DFT results

Compound & System & Theory & Remark & Result \\
\hline
gaseous MnCl(CO)3⁻ & doublet, anion of: tricarbonylchloromanganese & ωB97X-D3(BJ) & - & zero-point vibrational energy 0.693 eV; lowest harmonic vibrational frequency 56 cm⁻¹; highest harmonic vibrational frequency 2053 cm⁻¹ \\
gaseous SnMe2(NH2)2⁺ & doublet, cation of: diamidodimethyltin & ωB97X-D3(BJ) & - & zero-point vibrational energy 3.350 eV \\
gaseous TeCl(NEtMe) & name: chloro(ethylmethylamido)tellurium & ωB97X-D3(BJ) & - & zero-point vibrational energy 3.065 eV \\
gaseous GaHCl2⁻ & doublet, anion of: dichlorohydridogallium & ωB97X-D3(BJ) & - & zero-point vibrational energy 0.222 eV \\
gaseous TeS2 & name: tellurium disulfide & ωB97X-D3(BJ) & - & zero-point vibrational energy 0.068 eV \\
gaseous NF2⁻ & singlet, anion of: nitrogen difluoride & ωB97X-D3(BJ) & - & zero-point vibrational energy 0.125 eV \\
gaseous SiH2(OEt)2⁺ & doublet, cation of: diethoxysilane & ωB97X-D3(BJ) & - & zero-point vibrational energy 4.238 eV \\
gaseous OsO4⁺ & doublet, cation of: osmium tetroxide & ωB97X-D3(BJ) & - & zero-point vibrational energy 0.311 eV; lowest harmonic vibrational frequency 184 cm⁻¹; highest harmonic vibrational frequency 1124 cm⁻¹ \\
gaseous SiPh & name: phenylsilicon & ωB97X-D3(BJ) & - & zero-point vibrational energy 2.477 eV \\
gaseous SnH3(NiPr2)⁻ & doublet, anion of: (diisopropylamido)trihydridotin & ωB97X-D3(BJ) & the ion is at best metastable & zero-point vibrational energy 5.751 eV \\
gaseous InMe(NMe2)⁺ & singlet, cation of: (dimethylamido)(methyl)indium & ωB97X-D3(BJ) & - & zero-point vibrational energy 3.227 eV \\
gaseous AlHPh & name: hydrido(phenyl)aluminium & ωB97X-D3(BJ) & - & zero-point vibrational energy 2.645 eV \\
gaseous HfCpCl & name: chloro(cyclopentadienyl)hafnium & ωB97X-D3(BJ) & a ground state's spin is unsure & zero-point vibrational energy 2.310 eV \\
gaseous BaF⁻ & singlet, anion of: barium monofluoride & ωB97X-D3(BJ) & - & zero-point vibrational energy 0.025 eV; harmonic frequency ω_e 407 cm⁻¹ \\
gaseous ZrH3Cl⁻ & doublet, anion of: chlorotrihydridozirconium & ωB97X-D3(BJ) & - & zero-point vibrational energy 0.414 eV; lowest harmonic vibrational frequency 239 cm⁻¹; highest harmonic vibrational frequency 1528 cm⁻¹ \\
gaseous SbH2(NHMe)⁺ & doublet, cation of: dihydrido(methylamido)antimony & ωB97X-D3(BJ) & - & zero-point vibrational energy 1.819 eV \\